Simulation summary

r²SCAN+rVV10 run on rhombohedral Lu2SI2 (R-3m, No. 166) finished: B_0 = 34 GPa